Computed values

crystal & space group & case & theory & remark & result \\
\hline
rearranged form of amorphous HfO2 with F, then modified (O replaced by 2 F: 0.8 per nm²) & - & recoil ejection of HfF from the surface, outward-normal kick to the whole HfF group, 2 Hf-O and 5 Hf-F bonds to the surface, Hf 1.77 Å below the highest atom, 1.19 nm² cell, 0 K & DFT (r2SCAN) & not checked against measurements; a learned potential made the glass & energy cost of removing a neutral HfF group with both fragment and surface held rigid 20.72 eV \\
Si(100)-(2×1), with one H on each dimer atom & - & band of the antisymmetric N-C stretch of CH3 bonded to N (mixed with the rock of CH3 bonded to N; one mode per cell) at the reacting site after the step Si-H* + Mo(NtBu)2(NMe2)2 → Si-Mo(NtBu)2(NMe2)* + HNMe2, 1.2 nm² cell & DFT (PBEsol) & the product may have lower forms & harmonic vibrational frequency 1167 1/cm \\
amorphous gallium-zinc oxide (1:1 Ga:Zn) & - & Zn atom (bonded to 4 O at 1.93 to 2.00 Å), melt-quench model no. 8, without defects & LAK on r2SCAN geometries & such values missed their lab check; a learned potential made the glass & QCC C_Q for Zn-67 16.9 MHz \\
amorphous InGaZnO4 with 6.9 OH per nm² & - & band of the antisymmetric C-H stretch of CH2 bonded to C and O (3 modes per cell) at the reacting site after the step O-H* + Si(OEt)4 → O-Si(OEt)3* + EtOH, 1.2 nm² cell & r2SCAN+rVV10 & such values missed their lab check in r2SCAN+rVV10; one small patch, and a learned potential made the glass; the product may have lower forms & ν̃_harm of the band's lowest-wavenumber component 3043 1/cm; harmonic frequency ω of the band's highest-frequency mode 3057 1/cm \\
amorphous gallium-zinc oxide (2:1 Ga:Zn) & - & O atom (bonded to 2 Ga and 1 Zn at 1.85 to 1.98 Å), melt-quench model no. 8, without defects & LAK on r2SCAN geometries & such values missed their lab check; a learned potential made the glass & ¹⁷O QCC (C_Q) 3.90 MHz \\
O-site N near the a-Al$_2$O$_3$/a-InGaZnO$_4$ interface & - & at a depth of 0.2 Å in amorphous InGaZnO$_4$ from interface 1 & DFT (r2SCAN) & one site in one model; a metastable level in HSE06; the glass itself may hold the carrier; includes a wider rearrangement of the stack; its depth differs with its charge; the same calculation in HSE06 missed its lab check & +4/+3 trap level above the valence band edge of amorphous InGaZnO$_4$ 1.10 eV \\
pristine ($\bar{1}$11) facet of m-ZrO$_2$ & - & C atom (bonded to O, and to Zr of the surface) of intact adsorbed CO, surface coverage 0.75 nm⁻² & r2SCAN ΔSCF on r2SCAN+rVV10 geometries & not checked against measurements & C 1s binding-energy shift excluding final-state relaxation, relative to C bound to O in gaseous CO 0.97 eV \\
As dangling bond with one As, one Ga and one In back-bond near the Al$_2$O$_3$/As-terminated In$_{0.5}$Ga$_{0.5}$As(001) interface & - & 1.3 Å into the In0.5Ga0.5As from interface 1, the upper As-terminated (001) face of In0.5Ga0.5As against Al2O3, total charge 0, reaction: among the atoms of As-H + HCl, a step that breaks As-H and As-H and forms H-H & hybrid DFT (HSE06) & one path at one site in one model; not checked against measurements & E$_{rel}$ of the initial state (ref. charge-neutral passivated site alone and free HCl) -0.63 eV; final-state energy relative to the isolated neutral passivated site and gas-phase HCl 0.27 eV \\
β-silicon nitride & - & Va$_{\mathrm{N}}$–Ti$_{\mathrm{Si}}$ center, charge +3, on the N site with 3 Si at 1.73 Å, atom: N with 2 Si at 1.73 Å and 1 Ti at 1.86 Å, 1.9 Å from the defect & HSE06 ΔSCF on r2SCAN geometries & such values missed their lab check & ΔE$_B$(N 1s) relative to the same site in the perfect lattice 1.05 eV; N 1s BE shift referenced to the mean over N sites in the pristine host 1.15 eV \\
amorphous In-Zn oxide (In:Zn = 2:1) & - & In atom (bonded to 6 O; 2.85 Å from the defect) at interstitial H (charge +1; as a hydroxyl; nearest metals Zn at 2.4 Å, In at 2.5 Å, Zn at 2.5 Å, In at 2.9 Å and Zn at 3.1 Å) & LAK on r2SCAN geometries & such values missed their lab check, which had only other elements; a learned potential made the glass & ¹¹⁵In quadrupolar coupling constant C_Q -180 MHz \\
TaP & I41md & free-standing 1.57 nm diameter [110] nanowire, 58 atoms per repeat, as Ta29P29, 300 K, current along the wire & RPBE on rescaled r2SCAN geometries & not checked against measurements; partly reconstructed from the ideal cut & ballistic electrical conductance for a chemical potential shift of -0.2 eV 5.50 G₀; ballistic electrical conductance for a chemical potential shift of -0.1 eV 5.11 G₀; ballistic electrical conductance for a chemical potential shift of +0.1 eV 5.93 G₀; ballistic electrical conductance for a chemical potential shift of +0.2 eV 6.23 G₀ \\
cleavage of HN(CH$_3$)$_2$* into N(CH$_3$)$_2$* and H* on Al/Cu-terminated η2-CuAl(001) (setting with b shortest and a longest) & - & - & rev-vdW-DF2 & not checked against measurements & ΔE$_{rxn}$ (species adsorbed separately) 0.03 eV \\
rutile GeO2 & P42/mnm & Si on O's site & DD-RSH-CAM & a further charge may be stable & most positive stable charge state 6 e \\
amorphous indium-zinc oxide (1:5 In:Zn) & - & H atom (neighbours Zn at 1.60 Å (which has 2 O), Zn at 1.79 Å (4 O), Zn at 2.22 Å (3 O); nearest O at 2.30 and 2.31 Å) at an O vacancy with one H 2.3 Å away (charge -1; as H on metal; the missing O was bonded to 1 In and 4 Zn; the metals nearest to the vacant site are Zn at 1.5 Å, Zn at 1.7 Å, Zn at 2.0 Å, Zn at 2.4 Å and In at 2.4 Å) & DFT (r2SCAN) & such values missed their lab check, which had only other elements; a learned potential made the glass; it may ionize in a larger cell; metals trap two of the electrons, and in HSE06 such forms are almost never as stable as charge +1 & ²H quadrupolar coupling constant (C_Q) 0.053 MHz; quadrupole asymmetry parameter η 0.42 \\
diamond (carbon) & - & N$_{\mathrm{C}}$–Be$_{\mathrm{C}}$ center, charge +1, spin 1, about C3v symmetry, nucleus: C with 4 C at 1.54 Å, 3.8 Å from the atom with the most spin, mean of 6 alike & hybrid DFT (HSE06) & - & smallest-magnitude principal component of the carbon-13 HFC tensor 0.19 MHz; ¹³C hyperfine principal value A$_2$ (intermediate in magnitude) 0.29 MHz; largest-magnitude principal value of the ¹³C hyperfine tensor 2.70 MHz; core polarisation term of the ¹³C isotropic HFCC -0.73 MHz \\
ruthenium & No. 194 & sulfur interstitial migration & PBEsol on rescaled r2SCAN geometries & not checked against measurements; the small cell strains the interstitial, raising its energy; the small cell strains the saddle, raising its energy & 3D migration energy barrier E$_m$ without zero-point correction 1.11 eV; 3D diffusion barrier with r2SCAN zero-point correction 1.10 eV \\
Ga solute at the CSL-matched Mo(110)‖Ru(0001) interface & - & area per solute 1.05 nm², surface cell ratio 15:16, relative rotation 24.7°, residual Ru strain 3% / 0.9% & DFT (r2SCAN) & this method missed its lab check; an idealized interface, with no sites tried inside the Ru & ΔW$_{sep}$ per solute atom (Rice-Wang), solute on the Mo fracture surface, negative for embrittlement -0.78 eV; ΔW$_{sep}$ (solute on the Mo fracture surface) -0.12 J/m^2 \\
InP & F-43m & recoiling P atom, bonded to 4 In, 144-atom cell at 0 K, kicked about 3° off [-1-1-1], 3° from pointing at a bonded neighbour, on a line that passes 0.1 Å from the In atom 2.5 Å ahead, one trajectory after a recoil of 17.2 eV & r2SCAN molecular dynamics & - & final number of indium vacancies (V_In) 1; final number of phosphorus vacancies (V_P) 0.00; number of surviving interstitials, off-site atoms and antisites 1; number of atoms that replaced another atom of the same element 0.00; final displacement of the primary knock-on atom 0.3 Å \\
Hf$_{0.5}$Zr$_{0.5}$O$_2$:Ge,Ce (6.25 and 6.25 cat%, respectively) in the monoclinic P21/c phase & - & fully relaxed, single Hf$_{14}$Zr$_{14}$Ge$_2$Ce$_2$O$_{64}$ SQS & r2SCAN+rVV10 & - & effective CN of Ge 5.1; mean bond length around Ge 1.904 Å; effective CN of Hf 6.5; mean bond length around Hf 2.124 Å; effective CN of Zr 6.4; mean bond length around Zr 2.126 Å \\
Ti(CH$_3$)Cl* dissociation to Ti(CH$_3$)* + Cl* on the (110) face of Al-terminated Al$_3$Ti carrying 5.7 Al(CH$_3$) per nm² & - & lateral cell area: 1.4 nm² & RPBE//rev-vdW-DF2 & an adsorbed state may be short-lived; the layer has a lower arrangement that the search missed; the barrier may be too high, as the path starts above the reactants' lowest state; the layer rearranges into a higher form than its reference, and a lower one may exist; the search may have missed a lower arrangement of the layer & reverse barrier height, E$_b$,rev, from products at infinite separation on the surface 0.96 eV \\
a-Ga$_2$O$_3$ & - & O atom (bonded to 2 Ga; to 3 Ga without the defect; 2.84 Å from the defect) at an O vacancy (charge 0; the missing O was bonded to 3 Ga; nearest metals Ga at 1.4 Å, Ga at 1.7 Å, Ga at 2.3 Å, Ga at 3.3 Å and Ga at 3.4 Å) & HSE06 on r2SCAN geometries & such values missed their lab check; a learned potential made the glass; includes a lasting rearrangement of the glass & ¹⁷O QCC (C_Q) 6.02 MHz \\
the aqueous cleavage of the Si-Br bond of Si(SiH3)3-Br (a cluster model of silicon after a halogen's etch) by acid hydrolysis with H3O⁺ & - & no further explicit waters, etchant at 1 mol/L, direct path with no adduct & DLPNO-CCSD(T)/CBS//B3LYP-D4 plus ωB97M-V/SMD solvation & this method missed its lab check; the change with temperature is unreliable; with so few waters the barrier may be far off & common logarithm of the transition-state theory (TST) rate per bond per second in 1 molar etchant at 80 °C -19.8; common logarithm of the transition-state theory (TST) rate per bond per second in 1 molar etchant at 160 °C -15.0 \\
Os-for-Pd substitution in suspended single-layer penta-PdSe$_2$ & - & - & hybrid DFT (HSE06) & a hybrid suits the metal reservoir poorly; not checked against measurements & formation energy when neutral (from hcp Os and fcc Pd) 2.82 eV \\
SiCl$_3$I(a) → SiCl$_3$(a) + I(a) on the Si-terminated (110) face of Mo$_5$Si$_3$ & - & - & rev-vdW-DF2 & this method missed its lab check & activation energy (E$_a$) relative to the adsorbed reactant state 0.20 eV; saddle-point energy with respect to the gaseous reactant -0.44 eV \\